r²SCAN shifted to the HSE06 gap run on triclinic K2Mg(SO4)2·2H2O (P-1) finished: onset of direct absorption at 1 per μm = 8.57 eV, computed onset above band gap = 1.22 eV, onset of direct absorption at 10 per μm = 9.37 eV, direct absorption at 589 nm = 0.00 per μm, efficiency of an ideal solar cell 0.5 μm thick by direct absorption = 0.0 %